orthorhombic SrVO3 [Cmcm] | r2SCAN+U | mean spins with what they induce (V) 1 μB
monoclinic MnIn2F8 [C2/m] | r2SCAN+U | mean spins with what they induce (Mn) 5 μB